Computed values

1. trigonal LiRbGeF₆ (space group P312), +3% biaxial strain in the (11-20) plane: PBEsol0 calculated E_g 9.2 eV
2. orthorhombic ZnCu₂GeSTe₃ (space group Amm2), at 1.5 GPa: r²SCAN calculated E_g 0.0 eV
3. LaIr2AsSi (space group I4mm): HSE06 calculated E_g 0.0 eV
4. Fe3B (space group I-42m), -1.2% biaxial strain in the (100) plane: HSE06 calculated E_g 0.0 eV
5. monoclinic BiCdPb₃ (space group P2₁/m): HSE06 calculated E_g 0.0 eV
6. orthorhombic AlIn₇P₈ (space group Pmm2): HSE06 calculated E_g 0.0 eV
7. orthorhombic AuCu₅Co₄Hf₆ (space group Amm2), -1.6% uniaxial strain along [001]: HSE06 calculated E_g 0.0 eV
8. Ti3Si5C8 (space group P3m1): HSE06 calculated E_g 1.5 eV
9. hexagonal Cu₅Mg (space group P-62m): LDA calculated E_g 0.0 eV
10. CrVNbN3 (space group I4mm): PBEsol (remark: doubtful) calculated E_g 0.0 eV
11. triclinic PbSn₃Ag₂As₆ (space group P1): LDA calculated E_g 0.0 eV
12. WV2S4Se2 (space group P-6m2): rev-vdW-DF2 calculated E_g 0.0 eV
13. monoclinic SiSe₂ (space group C2/c): HSE06 calculated E_g 1.7 eV [measured: SiSe2 (phase not stated): band gap = 2.4 eV]
14. monoclinic Zr₂Hf₂Se₇Te (space group Cm), at 6 GPa: TM calculated E_g 0.0 eV
15. trigonal Al₂YLa₃O₉ (space group P3m1): HSE06 calculated E_g 3.7 eV
16. Ni3Ag (space group Pm-3m): r2SCAN+SOC calculated E_g 0.0 eV